Calculations on orthorhombic PdCo (space group Pmma) (+1.5% biaxial strain in the (001) plane) with rMS-RPBEl yield a DOS near EF (about ±0.2 eV) of 0.757 states/eV per atom, an average band velocity magnitude at EF of 3.483 10⁵ m/s, a spin polarization P close to the Fermi level of -63.71 % and a largest on-site spin moment of 2.082 μ_B. Experiment gives unstrained PdCo (phase not stated) an ordered moment of 2 μB (for Co, neutron diffraction).
Calculations on cubic AlRhRuTi (space group F4̄3m) (-2.4% biaxial strain in the (110) plane) with TPSS yield a DOS near EF (about ±0.2 eV) of 0.054 states/eV per atom.
Calculations on MoIr3 (space group P63/mmc) (-1.5% biaxial strain in the (0001) plane, other dimensions held) with DFT (PBEsol) (remark: doubtful: the average over energy may be far from the value at the Fermi level itself, and can even change the other way) yield a DOS near EF (about ±0.2 eV) of 0.555 states/eV per atom.
With r2SCAN meta-GGA, we obtain for monoclinic PtBa₄P (space group P2/m) a DOS near EF (about ±0.2 eV) of 0.623 states/eV per atom.